compound; symmetry; case; theory; E_vac − E_VBM [eV]
Ca₄PBr₅(010) slab; C2/m; 6.2-Å-thick slab; r²SCAN; 4.06